crystal, space group, case, theory, remark, result
amorphous SiO2 with 4.1 OH per nm², -, "MoO2Br2 adsorbed on a full inhibitor layer of acetic acid (bound by AcOH + OH* → C2H3O2* + H2O; 3.4 per nm²), less one molecule per cell,, 1.45 nm² cell", transition-state theory on r²SCAN+rVV10, not checked against measurements; one patch of a glass that a learned potential made; the slab has a lower form; with estimated vibrations, "activation energy for molecular desorption from the Arrhenius equation at 400 °C 0.84 eV; log10(A_des / s⁻¹) for molecular desorption at 400 °C 17.7; lg(k_des/s⁻¹), molecular desorption, T = 250 °C 9.6; lg(k_des/s⁻¹), molecular desorption, T = 400 °C 11.5; lg(k_des/s⁻¹), molecular desorption, T = 550 °C 12.6"
(CH3)3CN on Si-terminated t-WSi2(112), -, slab area 1.66 × 10⁻¹⁴ cm² per cell, rev-vdW-DF2, "not checked against measurements; the surface itself rearranges; a forced packing, past saturation", "mean energy of formation per adspecies at a surface density of 4.8 nm⁻², relative to CH4(g), NH3(g) and H2(g) 3.12 eV"
the gas-phase dissociation TaFCl2 → TaFCl + Cl, -, -, B2GP-PLYP-D3(BJ)//ωB97X-D3(BJ), not checked against measurements; a ground state's spin is unsure, ΔE_diss(0 K) 4.91 eV
polar orthorhombic ZrO2 (space group Pca2_1) with 6.25% of the cations replaced by La and 6.25% by Ta, -, "one Zr28La2Ta2O64 quasi-random supercell as a single-domain (001) film, equibiaxial strain of 0%, Voigt axes set with 1 on the long axis and 3 on the polarization vector counted from the fluorite structure", PBEsol, not checked against measurements, piezoelectric modulus e33 -1.73 C/m2; piezoelectric modulus e31 -1.76 C/m2; piezoelectric modulus e32 -1.70 C/m2; piezoelectric modulus e15 -0.26 C/m2; piezoelectric modulus e24 0.83 C/m2
CH3CH2CH2* dissociation to CH3CH2CH* + H* over the Ru/Si-terminated CsCl-type RuSi(110) slab, -, -, RPBE//rev-vdW-DF2, -, reaction barrier measured from the adsorbed reactant 0.85 eV
"InGaZnO4 (amorphous, quench rate = 3 K/ps)", -, "O atom (bonded to 2 In and 2 Ga; to 2 In and 1 Ga without the defect; 3.45 Å from the defect) at an O vacancy (charge +2; the missing O was bonded to 2 Ga and 1 Zn; nearest metals Ga at 1.9 Å, Ga at 2.0 Å, Zn at 2.7 Å, Zn at 2.8 Å and Zn at 3.2 Å)", HSE06 on r²SCAN geometries, such values missed their lab check; a learned potential made the glass, ¹⁷O quadrupole coupling constant (C_Q) -2.39 MHz
monoclinic HfO2, "P2_1/c, no. 14", "B in an interstitial position, lowest-energy structure taken separately for each charge", HSE06, not checked against measurements, "defect relaxation volume in charge state +1 at E_F = E_VBM 4.7 Å^3; relaxation volume at charge +1, Fermi level at the bottom of the conduction band 4.7 Å^3; change in formation energy per unit tensile biaxial strain in the (001) plane for charge state +1 with the Fermi level at the valence band maximum -134 meV/%; strain coefficient of the formation energy for uniaxial stress along [100], tension positive, charge state q = +1, E_F = VBM -52 meV/%"
HO2⁻-mediated Si–H bond oxidation of the SiGe model cluster Si(GeH3)F2–H in aqueous solution, -, "3 extra explicit H2O, [etchant] = 1 M, multistep oxidation pathway", ωB97M-V/SMD//B3LYP-D4, "this method missed its lab check; probably too high, as this functional overestimates saddles with a long O-O bond", largest free energy barrier at 25 °C measured from the reactants or any preceding minimum 75.9 kJ mol⁻¹; log10(k_Eyring/s⁻¹) per bond at 25 °C with 1 mol/L etchant -0.5; log_10 of the per-bond second-order Eyring rate constant (M⁻¹ s⁻¹) at 25 °C in the dilute limit 8.2
W-substituted orthorhombic Pca2_1 HfO2 (W on 12.5% of cation sites) compensated by vacancies on 6.25% of cation sites, -, "mechanically free, single SQS configuration Hf26W4O64, uniform polarization flip, spacer layers turn polar and polar layers turn into spacers", r²SCAN, the same calculation in r2SCAN+rVV10 missed its lab check; real films switch at far lower fields, "intrinsic switching field from the maximum slope of the energy path, forward 12.0 MV/cm; intrinsic coercive field from max. dE/dP along the path, backward switching 11.0 MV/cm"
the reaction Ru(acac)2(CO)2* → Ru(acac)2(CO)* + CO* on Ru(0001) precovered with 7.5 H per nm², -, "1.59 nm² cell, acac: acetylacetonate", harmonic transition-state theory on RPBE//rev-vdW-DF2, "may be too fast, as any rise to the separated fragments isn't counted; the reactant is unbound in this method, so this means little", "200 °C forward rate constant, log10(k/s⁻¹) 10.0; 300 °C forward rate constant, log10(k/s⁻¹) 10.5; 400 °C forward rate constant, log10(k/s⁻¹) 10.9"
"single Cu adatom on TiN(111), with a full layer of O in the places of the next N, and H on one O in three", -, -, transition-state theory on r²SCAN+rVV10, "this method missed its lab check on barriers; the adatom is only metastable, as it can react with the surface; an idealized termination", "surface-diffusion hop rate per path, lowest-barrier direction, 25 °C 4.3e+10 s⁻¹; surface-diffusion hop rate per path, lowest-barrier direction, 100 °C 1.2e+11 s⁻¹"
"P42/nmc-phase HfO2 with 3.12% La and 3.12% Gd cation substitution, compensated by vacancies on 1.56% of the O sites", -, "relaxed lattice parameters and positions (zero stress), one Hf30LaGdO63 SQS, no configurational averaging", HSE06 on r²SCAN+rVV10 geometries, "the same calculation in r2SCAN+rVV10 missed its lab check; the tetragonal cell is distorted, and is tetragonal only on average", relative energy with respect to the ferroelectric Pca2_1 phase 16.5 meV per formula unit